Calculated properties

r²SCAN+rVV10 gives RuCp2 adsorbed on β-Si3N4(10-10) with 4.5 NH2 and 4.5 NH per nm² (coverage 0.76 × 10¹⁴ cm⁻², molecular state) a d_min(H_ads···H_surf), nonbonded of 2.03 angstrom and a largest Ru-C bond length change, adsorbed minus free molecule of 0.011 angstrom.